Calculated properties

LaScY2O6 in R3, No. 146 / PBE / ρ_calc: 5.166 g/cm3 / mean nearest-neighbour (NN) spacing: 2.204 Å / a-axis lattice constant: 5.798 Å / c-axis length: 15.16 Å / average distance from the Y site to its first coordination shell: 2.276 Å
ordered CdSe0.5Te0.5 in C2/m, No. 12 / PBEsol / ρ_calc: 7.228 g/cm3 / mean nearest-neighbour (NN) spacing: 2.820 Å / a-axis lattice constant: 13.70 Å / b: 4.085 Å / c-axis length: 7.206 Å / conventional unit cell angle β: 100.5 deg
Ba2Bi2Se5 in P-3m1, No. 164 / rev-vdW-DF2 / ρ_calc: 6.278 g/cm3 / mean nearest-neighbour (NN) spacing: 3.079 Å / a-axis lattice constant: 4.400 Å / c-axis length: 17.16 Å / mean bond length between the Ba site and its 6 nearest neighbours: 3.236 Å
alpha-bismuth / PBE / ρ_calc: 9.420 g/cm3 / mean nearest-neighbour (NN) spacing: 3.108 Å / a-axis lattice constant: 4.585 Å / c-axis length: 12.14 Å / mean bond length between the Bi site and its 3 nearest neighbours: 3.108 Å [experiment: density 9.8 g/cm³ (native bismuth), a = 4.546, c = 11.862 Å (hexagonal axes, 298 K, asymmetric X-ray film method)]
ordered In0.5Ga0.25Al0.25N in P1, No. 1, P1 site ordering, fraction of unlike pairs = 56% / PBEsol / ρ_calc: 6.040 g/cm3 / mean nearest-neighbour (NN) spacing: 1.963 Å / a-axis lattice constant: 6.651 Å / b: 7.477 Å / c-axis length: 7.479 Å
ZrTaC2 in P4/mmm / PBE / ρ_calc: 10.22 g/cm3 / mean nearest-neighbour (NN) spacing: 2.282 Å / a-axis lattice constant: 3.247 Å / c-axis length: 4.565 Å / mean bond length between the Zr site and its 6 nearest neighbours: 2.292 Å
ordered GaSb0.25As0.75 in I-42m, No. 121 / PBE / ρ_calc: 5.138 g/cm3 / mean nearest-neighbour (NN) spacing: 2.517 Å / a-axis lattice constant: 5.872 Å / c-axis length: 11.72 Å / mean bond length between the Sb site and its 4 nearest neighbours: 2.648 Å
NaAlSiO4 in P63, No. 173 / r2SCAN / ρ_calc: 2.436 g/cm3 / mean nearest-neighbour (NN) spacing: 1.748 Å / a-axis lattice constant: 5.037 Å / c-axis length: 8.817 Å / mean bond length between the Na site and its 9 nearest neighbours: 2.824 Å [experiment: NaAlSiO4 (carnegieite, triclinic): density 2.57 g/cm³]